DFT results

r2SCAN+rVV10 gives Ba6P2NBr3 (space group C2/m) a 5p-projected electron count per Ba site in the occupied bands of 6.0, a barium 5p band centre (filled states only, valence band top at zero) of -12.69 eV, a 3p-projected electron count per P site in the occupied bands of 4.9, a phosphorus 3p band centre (filled states only, valence band top at zero) of -0.37 eV, a 2p-projected electron count per N site in the occupied bands of 4.8 and a nitrogen 2p band centre (filled states only, valence band top at zero) of -0.24 eV.

r²SCAN predicts that LaNi6Cu6 (space group Immm) has a 3d-projected electron count per Cu site in the occupied bands of 9.7 and a barycentre of the filled part of the Cu 3d band referenced to the Fermi energy of -2.99 eV.

r2SCAN+rVV10 gives GaUBr6 (space group C2/m) a 4p-projected electron count per Br site in the occupied bands of 5.1 and a bromine 4p band centre (filled states only, valence band top at zero) of -2.31 eV.

r²SCAN predicts that MgZrInAl (space group Pmmm) has a 3p-projected electron count per Al site in the occupied bands of 2.4 and a barycentre of the filled part of the Al 3p band referenced to the Fermi energy of -3.08 eV.

r²SCAN predicts that ordered Ba0.5Ca0.5Au (space group P4/mmm) has a 5p-projected electron count per Ba site in the occupied bands of 6.0, a barycentre of the filled part of the Ba 5p band referenced to the Fermi energy of -14.33 eV, a 5d-projected electron count per Au site in the occupied bands of 9.8 and a barycentre of the filled part of the Au 5d band referenced to the Fermi energy of -4.69 eV.

r²SCAN predicts that Ni5Zn2B2 (space group Cmce) has a 3d-projected electron count per Ni site in the occupied bands of 8.9, a barycentre of the filled part of the Ni 3d band referenced to the Fermi energy of -2.37 eV, a 3d-projected electron count per Zn site in the occupied bands of 10, a barycentre of the filled part of the Zn 3d band referenced to the Fermi energy of -7.54 eV, a 2p-projected electron count per B site in the occupied bands of 2.8 and a barycentre of the filled part of the B 2p band referenced to the Fermi energy of -5.56 eV.

r²SCAN predicts that Y6ZnGa2 (space group Immm) has a 4d-projected electron count per Y site in the occupied bands of 2.0, a barycentre of the filled part of the Y 4d band referenced to the Fermi energy of -1.14 eV, a 3d-projected electron count per Zn site in the occupied bands of 9.9, a barycentre of the filled part of the Zn 3d band referenced to the Fermi energy of -6.77 eV, a 4s-projected electron count per Ga site in the occupied bands of 1.1 and a barycentre of the filled part of the Ga 4s band referenced to the Fermi energy of -6.19 eV.

r²SCAN predicts that Cs5TlF6 (space group C2/m) has a 2p-projected electron count per F site in the occupied bands of 5.8 and a fluorine 2p band centre (filled states only, valence band top at zero) of -1.31 eV.